First-principles data

Formula, Space group, System, Theory, Remark, Result
aqueous-phase reaction [Pd(H2O)4]²⁺ + C2H7NO → [Pd(C2H7NO)(H2O)2]²⁺ + 2 H2O, -, "ligand, in any protonation state: ethanolamine", PBE0-D3(BJ)/SMD//B3LYP-D4 with 12 explicit outer waters, the same calculation in ωB97M-V/SMD missed its lab check; the method's mean absolute error on like measurements is 2.2 log units; a structure keeps a stray imaginary mode, decadic logarithm of the complexation constant at 25 °C 11.6
elemental silicon, "Fd-3m, cubic", "periodically ordered alloy containing 1 Be_Si per 16 Si lattice sites, electrically neutral F-43m cell of Si15Be, shear loading along [11-2] on (111), fully relaxed apart from the imposed shear", DFT (r2SCAN), -, strain normal to the shear plane at 1.4% shear strain 0.0 %; strain normal to the shear plane at 3.5% shear strain 0.0 %; strain normal to the shear plane at 7% shear strain -0.1 %; strain normal to the shear plane at 10.5% shear strain -0.3 %; strain normal to the shear plane at 14% shear strain -0.5 %; strain normal to the shear plane at 17.5% shear strain -0.6 %